DFT results

HSEsol predicts that In6PAs5 [No. 6] has a calculated band gap of 0.42 eV.